DFT results

- trigonal Al₆As₃PSb₂ [P3m1]: PBEsol average DOS within approximately ±0.4 eV of the Fermi level 0.325 states/eV per atom
- orthorhombic MoNb₂Se₈W [Imm2], -4.5% biaxial (010) strain at constant perpendicular cell length: GFN1-xTB (tight binding) average DOS within approximately ±0.4 eV of the Fermi level 0.621 states/eV per atom
- hexagonal KO₉W₃ [P6mm], uniaxial ε_[0001] = +2.4%, ε⊥ = 0: PBE average DOS within approximately ±0.4 eV of the Fermi level 0.131 states/eV per atom, ΔE vs. the undeformed cell 12.21 meV atom⁻¹, applied uniaxial stress (σ > 0 for tension) 11.31 GPa
- tetragonal Co₃Ni₂Si₁₀ [I4/mmm]: AM05 average DOS within approximately ±0.4 eV of the Fermi level 0.220 states/eV per atom
- Ni [Fm-3m], spins ferromagnetic: PBE average DOS within approximately ±0.4 eV of the Fermi level 1.448 states/eV per atom, spin polarization around the Fermi energy -65.23 %, maximum local spin moment 0.657 μB [measured: Ni (fcc, Fm-3m): ordered moment 0.6 μB (for Ni, 0 K, neutron diffraction)]
- trigonal S₇SeTaW₃ [P3m1]: PBE+D3(BJ) average DOS within approximately ±0.4 eV of the Fermi level 0.177 states/eV per atom
- Mo2C [Pbcn], at 7.5 GPa: PBEsol average DOS within approximately ±0.4 eV of the Fermi level 0.546 states/eV per atom
- YBa2Cu3O7 [Pmmm], +0.75% shear strain between [010] and [100]: PW91 average DOS within approximately ±0.4 eV of the Fermi level 0.335 states/eV per atom